r2SCAN+rVV10 gives Ag2CuTaTe4 (P-42m, #111) a volume of 30 Å³ per atom.

r²SCAN predicts that ThAl3 (P63/mmc, #194) has a shear modulus of 46 GPa and a Young's modulus of 118 GPa.

r²SCAN gives In2AsP (P-4m2) a formation enthalpy of -0.4 eV/atom.

the RPA on the spins' coupling (on r2SCAN+U's orbitals) predicts that CrCl2F (Immm, #71) has an E_AFM − EFM (RPA) of -20 meV per magnetic atom.

r²SCAN gives LiGaO2 (P4/nmm) a formation enthalpy of -1.9 eV/atom.

PBEsol+DMFT at 600 K, paramagnetic gives Ni2InSbO6 (R3, #146) a max. local √⟨m_z²⟩ (DMFT) of 1.92 Bohr magnetons, a largest dynamically screened local magnetic moment along a single axis in the paramagnetic phase (DMFT) of 1.89 Bohr magnetons and a band gap of the paramagnetic state from DMFT of 2.4 eV.

DD-r2SCANH with spin-orbit coupling gives CuCd2GaTe4 (I-42m, #121) a calculated Eg of 1.1 eV.

r2SCAN+DMFT at 600 K, paramagnetic gives Magnéli phase tetravanadium heptoxide a max. local √⟨m_z²⟩ (DMFT) of 2.18 Bohr magnetons and a largest dynamically screened local magnetic moment along a single axis in the paramagnetic phase (DMFT) of 1.93 Bohr magnetons.

PBEsol predicts that the (210) surface of A15 Nb3Ga (Pm-3n) has a work function of 4.2 eV.

r²SCAN predicts that ZrCrAs2 (P-3m1, #164) has a shear modulus of 70 GPa and a Young's modulus of 173 GPa.

r²SCAN gives the (10-11) surface of Li4LaP2 (R-3m) a surface energy per unit area of 0.7 J/m2.

r2SCAN+rVV10 gives CaSb2F8 (C2/m, #12) a bulk modulus B0 of 33 GPa.